Computed values

- wurtzite ZnO (P63mc), Ag on Zn's site next to interstitial Li, charge 0, Cs symmetry: HSE06 at r²SCAN's lattice interatomic distance d_Li–O from the defect Li, averaged over 2 adjacent O atoms 1.823 Å